First-principles data

In2NAs (space group P-4m2); v2-sregTM; mean density of states in a window of roughly ±0.2 eV centred on E$_{F}$: 0.166 states/eV per atom; Fermi-surface average of v$_{F}$: 2.684 10⁵ m/s
tetragonal Hf$_{3}$PtCu$_{2}$ (space group P4/mmm); r2SCAN+SOC; mean density of states in a window of roughly ±0.2 eV centred on E$_{F}$: 0.893 states/eV per atom